| crystal | symmetry | system | method | remark | result |
|---|---|---|---|---|---|
| TlGaSe$_{2}$ | #140 | - | r2SCAN with spin–orbit coupling | The undoped crystal's own electrons and holes change the coefficient by 10 μV/K or more up to 10¹⁸ per cm³ at 600 K and up to 10¹⁹ at 900 K, and the second set's often at heavier doping and lower temperature too. Those values hang on the gap, and on giving electrons and holes the same relaxation time. r2SCAN usually makes a gap too narrow. HSE06 gives these bands a gap of 0.73 eV | undoped thermopower S at 300 K with relaxation time inversely proportional to the DOS -718 μV/K; undoped thermopower S at 600 K with relaxation time inversely proportional to the DOS -368 μV/K; undoped thermopower S at 900 K with relaxation time inversely proportional to the DOS -264 μV/K |
| Y$_{4}$Zr$_{3}$O$_{12}$ | #2 | hole transport | r2SCAN with spin–orbit coupling | - | maximum S²σ/τ at 300 K 13 ×10¹⁰ W/(m K² s); maximum S²σ/τ at 600 K 17 ×10¹⁰ W/(m K² s); maximum S²σ/τ at 900 K 17 ×10¹⁰ W/(m K² s) |
| LaCr4Al8 | I4/mmm | - | DFT (PBEsol) | - | ρ$_{a}$(300 K) 65 μΩ·cm; c-axis resistivity at 300 K 260 μΩ·cm |
| TlErTe$_{2}$ | #166 | - | r2SCAN+rVV10 | - | Tl root mean square displacement (1D RMSD) at 298 K 0.150 angstrom; Er root mean square displacement (1D RMSD) at 298 K 0.100 angstrom; Te root mean square displacement (1D RMSD) at 298 K 0.101 angstrom |
| Ca$_{5}$SnSe$_{6}$ | #12 | at 300 K | r2SCAN+rVV10 | - | phonon frequency below which 50% of the heat is carried 48 cm-1; phonon frequency below which 90% of the heat is carried 132 cm-1 |
| Sn$_{2}$O$_{3}$ | #12 | - | r2SCAN+rVV10 and r2SCAN | - | effective LO phonon energy ħω_LO 65 meV |
| Ba$_{3}$W$_{2}$O$_{9}$ | #167 | hole transport | HSE06 with spin–orbit coupling | - | 300 K Seebeck coefficient when doped to 1e+18 carriers per cubic centimeter 676 μV/K; 300 K Seebeck coefficient when doped to 1e+19 carriers per cubic centimeter 478 μV/K; 300 K Seebeck coefficient when doped to 1e+20 carriers per cubic centimeter 281 μV/K; 300 K Seebeck coefficient when doped to 1e+21 carriers per cubic centimeter 92 μV/K |
| MgZr$_{2}$O$_{5}$ | #63 | at 600 K | DFT (r2SCAN) | - | percentage ratio of third-order to harmonic forces under classical thermal sampling 19; four-phonon scattering as a percentage of all scattering of heat-carrying phonons 15; tunnelling contribution as a percentage of thermal conductivity 15 |
| CuP$_{2}$O$_{6}$ | #15 | - | DFT (r2SCAN) | - | average phonon frequency of the Cu atoms 204 cm-1; average phonon frequency of the P atoms 639 cm-1; average phonon frequency of the O atoms 533 cm-1 |
| C5H11KO8S | P21 | - | r2SCAN and r2SCAN+rVV10 | signs depend on the cell's orientation | linear electro-optic coefficient r$_{32}$ -0.35 pm/V; linear electro-optic coefficient r$_{12}$ 0.29 pm/V; linear electro-optic coefficient r$_{63}$ 0.20 pm/V; linear electro-optic coefficient r$_{41}$ -0.10 pm/V; linear electro-optic coefficient r$_{22}$ -0.10 pm/V; linear electro-optic coefficient r$_{61}$ 0.09 pm/V |
| Mg$_{2}$ZnTeO$_{6}$ | #146 | - | DFT (r2SCAN) | - | low-frequency dielectric constant 11.6 |
| pyrite-type ZnS$_{2}$ | - | electrons in the conduction band | r2SCAN with spin–orbit coupling | - | 600 K Seebeck coefficient when doped to 1e+18 carriers per cubic centimeter -695 μV/K; 600 K Seebeck coefficient when doped to 1e+19 carriers per cubic centimeter -497 μV/K; 600 K Seebeck coefficient when doped to 1e+20 carriers per cubic centimeter -302 μV/K; 600 K Seebeck coefficient when doped to 1e+21 carriers per cubic centimeter -127 μV/K |